DFT results

compound  space group  case  functional  remark  result
intermetallic IrCo2  P3m1  -  MACE-MPA-0 (machine-learned potential)  -  bulk modulus 262 GPa
vanadium selenide (VSe2)  -  two-dimensional (2D) nanosheet, ε_biax = -1% in plane  DFT (PBE)  -  ionization energy 5.48 eV
molybdenum ruthenium phosphide (Mo3Ru3P2)  Pm  external pressure of 6 GPa  DFT (LDA)  -  D(E) averaged from about 0.2 eV below to about 0.2 eV above EF 0.776 states/eV per atom
AlB3N4  Imm2  -  GFN1-xTB (tight binding)  doubtful: it relaxed to a cell whose proportions differ from the given one's by over 8%  electron effective mass 1.22 mₑ
magnesium zinc oxide (Mg2Zn3O5)  Imm2  -  DFT (PBE)  doubtful: it includes the strain energy of another functional's geometry  formation energy per atom -2.03 eV atom⁻¹
indium lithium oxide (InLi7O4)  Pmmm  -  PBE+D3(BJ)  -  formation energy per atom -1.50 eV atom⁻¹
tungsten molybdenum selenide (WMo3Se8)  Imm2  under biaxial strain of +1.6% in the (010) plane, other dimensions fixed  PBE+D3(BJ)  -  mean nearest-neighbor separation 2.540 Å; min. W–1NN distance 2.539 Å; longest W bond length in the first coordination shell 2.545 Å
ruthenium germanide (RuGe)  P63/mmc  -  LAK  -  volume 19.3 Å^3/atom
In3Al3PAs5  P3m1  -  PET-OMat-S+D3(BJ) (machine-learned potential)  -  C44 27.04 GPa; polycrystalline Poisson's ratio ν (Hill average) 0.292; empirical Vickers hardness estimate 4.638 GPa; polycrystalline longitudinal sound velocity 4.771 km/s; transverse sound velocity vt of the polycrystalline aggregate 2.587 km/s; θD from elastic constants 293.7 K
intermetallic Ag4CuPdIn2  Pmm2  -  DFT (PBE)  -  volume 17.7 Å^3/atom
Pb3SeTe2  P-3m1  -  hybrid DFT (HSE06)  -  computed minimum direct band gap 0.981 eV
Ti8CN3  C222  +1.2% biaxial strain in the (001) plane  PET-MAD-S 1.6 (machine-learned potential)  -  energy relative to the unstrained structure 3.465 meV atom⁻¹; ⟨σ∥⟩ (tension positive) 3.629 GPa
CdZn3S2Se2  R3m  under biaxial strain of +2.4% in the (11-20) plane, other dimensions fixed  DFT (r2SCAN)  -  static dielectric constant κ 10.1
hafnium zirconium oxide (HfZrO4)  P-4m2  uniaxially strained by -1.5% along [001]  DFT (PBE)  without LO-TO splitting  highest phonon wavenumber at q = 0 (without LO–TO splitting) 646 cm-1
CoGa2O4  Fd-3m  -1% uniaxial strain along [110]  DFT (PBE)  -  mass density 5.804 g/cm^3; mean nearest-neighbor separation 1.996 Å; min. Co–1NN distance 1.985 Å; longest Co bond length in the first coordination shell 1.991 Å; avg. transverse strain εT 0.305 %
Ge2Si  P3m1  (0001) biaxial strain, ε = +4.5%  Tersoff (force field)  -  volume 23.3 Å^3/atom